First-principles data

Formula, Symmetry, Case, Theory, Remark, Result
C16 Zr₂Ni, -, "point defect Ta(Zr), 1/16 substitution", r²SCAN, -, density of states within about 0.4 eV of the Fermi level 1.059 states/eV per atom
NbWAl6, P4/mmm, -, r²SCAN, doubtful, density of states within about 0.4 eV of the Fermi level 0.344 states/eV per atom
Mo2Ni3P, P63/mmc, -, PBEsol, -, density of states within about 0.4 eV of the Fermi level 0.849 states/eV per atom
CsRbSb₂O₆, Fm3̄m, -, PBEsol, doubtful, density of states within about 0.4 eV of the Fermi level 0.160 states/eV per atom
NbWS₃Se, -, "point defect Cl(Se) in a sheet, x_Cl = 25%", PBEsol, -, density of states within about 0.4 eV of the Fermi level 0.402 states/eV per atom
C15 NbCo2, Fd-3m, "Zr substituting for Nb, 1 in 8", optB86b-vdW, -, density of states within about 0.4 eV of the Fermi level 1.559 states/eV per atom; spin polarisation near the Fermi level -1.07 %; net spin moment of the cell 0.706 μB; largest spin moment on one atom 0.049 μB
Pt₃PdSi₄, Pmc2₁, -, LAK, -, density of states within about 0.4 eV of the Fermi level 0.253 states/eV per atom
B2 AlRu, Pm3̄m, "point defect Ag(Ru), 1/16 substitution", PBE, doubtful, density of states within about 0.4 eV of the Fermi level 0.648 states/eV per atom
TiTaC2, R-3m, "P substituting for C, 1 in 14", BLYP, -, density of states within about 0.4 eV of the Fermi level 0.314 states/eV per atom
TiP-type ZrAs, P63/mmc, "neutral As vacancy (site 1 of 2), 32-atom cell", PBE, -, density of states within about 0.4 eV of the Fermi level 0.480 states/eV per atom
Co4IrPtNi2Si8, Cm, -, r²SCAN, -, density of states within about 0.4 eV of the Fermi level 0.265 states/eV per atom
Pt₂GeSi, Pmn2₁, "point defect Ga(Ge), 1/8 substitution", PBEsol, -, density of states within about 0.4 eV of the Fermi level 0.249 states/eV per atom
TiV2NbSi4, Pmm2, -, r²SCAN, -, density of states within about 0.4 eV of the Fermi level 0.567 states/eV per atom
ThGeSe, I4/mmm, "neutral point defect Vac(Se), 30-atom supercell", rev-vdW-DF2, doubtful, density of states within about 0.4 eV of the Fermi level 0.295 states/eV per atom
Ta₂SiGe, Pmmm, -, PBE, -, density of states within about 0.4 eV of the Fermi level 0.444 states/eV per atom
CoCuAl2, P4/mmm, "neutral Al-on-Cu antisite, 32-atom cell", LDA, -, density of states within about 0.4 eV of the Fermi level 0.436 states/eV per atom